When CaSn₂N₂ (R-3m) is calculated with PBEsol on HSE06 bands + SOC, the spherically averaged electron mobility μ_n (300 K) is 34.49 cm2/V·s, the electron mobility (⊥ c, 300 K) is 45.86 cm2/V·s, the mobility of electrons parallel to the c axis at T = 300 K is 11.75 cm2/V·s, the orientation-averaged mobility of holes at 300 K is 37.49 cm2/V·s, the basal-plane hole mobility at 300 K is 12.12 cm2/V·s and the hole mobility parallel to c at T = 300 K is 88.23 cm2/V·s.
When Co₂Fe₃ (C2/m) (biaxial ε_∥ = -1.2%, (001) plane) is calculated with optB88-vdW, the density of electronic states g(E) within roughly 0.2 eV on either side of the Fermi level is 0.850 states/eV per atom, the spin polarisation of the electronic states near the Fermi level is -58.92 % and the largest atomic spin magnetic moment is 2.531 μ_B.
We ran MACE-MPA-0 (machine-learned potential) on Y₂Mn₂CoCuGe₄ (C222) and found that its minimum optical phonon frequency ω_min at the Γ point (imaginary modes negative) is 56.02 cm^-1.
When ordered AgGaS₁.₅Te₀.₅ (C2) (biaxial ε_∥ = +0.75%, (010) plane) is calculated with PET-OMat-S (machine-learned potential) (remark: without LO-TO splitting), the top zone-centre optical mode is 313 cm^-1.
We ran PBEsol on YCd (R-3m) and found that its θ_D from elastic constants is 241.7 K.
When Sc₂AlF₉ (P-3m1) (biaxial ε_∥ = -2.4%, (0001) plane) is calculated with PET-MAD-S 1.6 (machine-learned potential), the energy difference ΔE with respect to the unstrained lattice is 6.041 meV atom⁻¹ and the average in-plane stress (tensile positive) is -2.785 GPa.
We ran MACE-MPA-0 (machine-learned potential) on CdWS₄ (I4₁/a) (remark: without LO-TO splitting) and found that its top zone-centre optical mode is 457 cm^-1.
We ran HSE06 on K₃VO₄ (Imm2) and found that its minimum optical phonon frequency ω_min at the Γ point (imaginary modes negative) is -91.14 cm^-1.
We ran r2SCAN+D3(BJ) on ordered HfSe₁.₅Te₀.₅ (Cm) and found that its computed energy gap is 0.22 eV.
When GaBiTeSe (Cm) is calculated with PBEsol, the polycrystalline shear wave velocity is 1.870 km s⁻¹ and the θ_D from elastic constants is 204.4 K.
We ran r²SCAN on beta-WB (Cmcm) (remark: without LO-TO splitting) and found that its top zone-centre optical mode is 671 cm^-1.
We ran Stillinger-Weber (force field) on ordered Cd₀.₂₅Zn₀.₇₅Te (P-4m2) (biaxial ε_∥ = -1.6%, (001) plane) and found that its energy difference ΔE with respect to the unstrained lattice is 3.335 meV atom⁻¹ and its average in-plane stress (tensile positive) is -1.111 GPa.